Computed values

Q: What does r2SCAN+rVV10 give for the (001) surface of Ti2As (space group I4/mmm) (21.1 Å film)?
A: The computed band gap is 0.0 eV.